Calculated properties

| Compound | Space group | Case | Theory | Remark | Result |
|---|---|---|---|---|---|
| monoclinic ZrO2 | P21/c | La on Zr's site next to a vacancy of O, in its lowest form at each charge | r²SCAN | the supercell may bias an open shell's anisotropy; not checked against measurements | lowest eigenvalue of the elastic dipole tensor in charge state 0 (positive for lattice expansion) 3.4 eV; middle principal value of the elastic dipole tensor P_ij at q = 0 (positive = expands the crystal) 11.7 eV; maximum eigenvalue of the elastic dipole tensor P_ij for q = 0 (positive = expansive) 15.7 eV |
| 4H-SiC | P63mc | B on Si's site next to Sc on Si's site, in its lowest form at each charge | r²SCAN | not checked against measurements | algebraically smallest eigenvalue of P_ij, the elastic dipole tensor, in the -1 charge state with E_F at the valence-band edge (positive if the crystal expands) 0.5 eV; P_2 (principal elastic dipole components ordered P_1 ≤ P_2 ≤ P_3, positive = expansive), q = -1, E_F = E_VBM 4.6 eV; maximum eigenvalue of the elastic dipole tensor P_ij for q = -1 and E_F = E_VBM (positive = expansive) 5.4 eV |
| zinc-blende SiGe | F-43m | Ni_Si center, alloy with ordered site occupancies, energetically preferred defect structure taken separately for each charge | HSE | the spin is unsure; not checked against measurements | algebraically smallest eigenvalue of P_ij, the elastic dipole tensor, in the -1 charge state with E_F at the valence-band edge (positive if the crystal expands) -8.7 eV; P_2 (principal elastic dipole components ordered P_1 ≤ P_2 ≤ P_3, positive = expansive), q = -1, E_F = E_VBM -2.0 eV; maximum eigenvalue of the elastic dipole tensor P_ij for q = -1 and E_F = E_VBM (positive = expansive) 4.6 eV |
| argutite (germania) | - | nearest-neighbor N_O–N_O pair, most stable configuration of each charge state | HSE | the supercell may bias an open shell's anisotropy; not checked against measurements | algebraically smallest eigenvalue of P_ij, the elastic dipole tensor, in the -1 charge state with E_F at the valence-band edge (positive if the crystal expands) 4.6 eV; P_2 (principal elastic dipole components ordered P_1 ≤ P_2 ≤ P_3, positive = expansive), q = -1, E_F = E_VBM 8.8 eV; maximum eigenvalue of the elastic dipole tensor P_ij for q = -1 and E_F = E_VBM (positive = expansive) 10.0 eV |
| polar orthorhombic hafnia | Pca21 | nearest-neighbor Sc_Hf–Sc_Hf pair, most stable configuration of each charge state | DD-r2SCAN | not checked against measurements | lowest eigenvalue of the elastic dipole tensor in charge state 0 (positive for lattice expansion) -1.9 eV; middle principal value of the elastic dipole tensor P_ij at q = 0 (positive = expands the crystal) 7.1 eV; maximum eigenvalue of the elastic dipole tensor P_ij for q = 0 (positive = expansive) 11.1 eV |
| zinc-blende gallium(III) arsenide | F-43m | Mo_i center, ground-state configuration along the migration path | GGA-PBEsol | the same calculation in r2SCAN missed its lab check | algebraically smallest eigenvalue of P_ij, the elastic dipole tensor, in the +2 charge state with E_F at the valence-band edge (positive if the crystal expands) 4.8 eV; P_2 (principal elastic dipole components ordered P_1 ≤ P_2 ≤ P_3, positive = expansive), q = +2, E_F = E_VBM 5.1 eV; maximum eigenvalue of the elastic dipole tensor P_ij for q = +2 and E_F = E_VBM (positive = expansive) 5.1 eV |
| β-Si3N4 | P63/m | Al on Si's site next to C on N's site, in its lowest form at each charge | DD-r2SCAN | the pair may not be bound; the supercell may bias an open shell's anisotropy; not checked against measurements | algebraically smallest eigenvalue of P_ij, the elastic dipole tensor, in the -1 charge state with E_F at the valence-band edge (positive if the crystal expands) 11.3 eV; P_2 (principal elastic dipole components ordered P_1 ≤ P_2 ≤ P_3, positive = expansive), q = -1, E_F = E_VBM 13.3 eV; maximum eigenvalue of the elastic dipole tensor P_ij for q = -1 and E_F = E_VBM (positive = expansive) 18.0 eV |
| corundum (aluminum oxide) | - | nearest-neighbor O_i–Hf_Al pair, most stable configuration of each charge state | DD-r2SCAN | not checked against measurements | algebraically smallest eigenvalue of P_ij, the elastic dipole tensor, in the -1 charge state with E_F at the valence-band edge (positive if the crystal expands) 19.8 eV; P_2 (principal elastic dipole components ordered P_1 ≤ P_2 ≤ P_3, positive = expansive), q = -1, E_F = E_VBM 34.6 eV; maximum eigenvalue of the elastic dipole tensor P_ij for q = -1 and E_F = E_VBM (positive = expansive) 40.6 eV |
| wurtzite AlN | P63mc | Ca on Al's site next to Hf on Al's site, in its lowest form at each charge | DD-r2SCAN | not checked against measurements | lowest eigenvalue of the elastic dipole tensor in charge state 0 (positive for lattice expansion) 20.0 eV; middle principal value of the elastic dipole tensor P_ij at q = 0 (positive = expands the crystal) 31.9 eV; maximum eigenvalue of the elastic dipole tensor P_ij for q = 0 (positive = expansive) 31.9 eV |
| calcium fluoride (CaF2) | Fm-3m | nearest-neighbor V_F–V_F pair, most stable configuration of each charge state | DD-r2SCAN | the supercell may bias an open shell's anisotropy; not checked against measurements | algebraically smallest eigenvalue of P_ij, the elastic dipole tensor, in the -1 charge state with E_F at the valence-band edge (positive if the crystal expands) 4.9 eV; P_2 (principal elastic dipole components ordered P_1 ≤ P_2 ≤ P_3, positive = expansive), q = -1, E_F = E_VBM 5.0 eV; maximum eigenvalue of the elastic dipole tensor P_ij for q = -1 and E_F = E_VBM (positive = expansive) 6.6 eV |
| HfZrO4 | Pc | Y on Hf's site next to Y on Zr's site, an ordered alloy, in its lowest form at each charge | HSE | the pair may not be bound; not checked against measurements | algebraically smallest eigenvalue of P_ij, the elastic dipole tensor, in the -2 charge state with E_F at the valence-band edge (positive if the crystal expands) 12.9 eV; P_2 (principal elastic dipole components ordered P_1 ≤ P_2 ≤ P_3, positive = expansive), q = -2, E_F = E_VBM 20.1 eV; maximum eigenvalue of the elastic dipole tensor P_ij for q = -2 and E_F = E_VBM (positive = expansive) 26.9 eV |
| diamond-cubic Ge | Fd-3m | Cd on Ge's site, in its lowest form at each charge | HSE | - | lowest eigenvalue of the elastic dipole tensor in charge state 0 (positive for lattice expansion) 2.6 eV; middle principal value of the elastic dipole tensor P_ij at q = 0 (positive = expands the crystal) 2.6 eV; maximum eigenvalue of the elastic dipole tensor P_ij for q = 0 (positive = expansive) 10.1 eV |